Computed values

| Compound | Symmetry | System | Theory | Remark | Fermi contact term a for ¹⁰⁷Ag [MHz] | (A_∥ − A_iso)/2 for ¹⁰⁷Ag [MHz] |
|---|---|---|---|---|---|---|
| wurtzite ZnO | P63mc | Ag on Zn's site, charge +1, spin 1, about Cs symmetry, nucleus: Ag with 4 O at 2.08 to 2.13 Å, part of the defect and with the most spin | r2SCAN on HSE06 geometries | transition-metal guests' couplings missed their lab check; the orbital term is left out, and may be large | 55.3 | -3.72 |